CsCl-type cesium bromide in Pm-3m by r2SCAN+SOC => electron effective mass 0.32 electron masses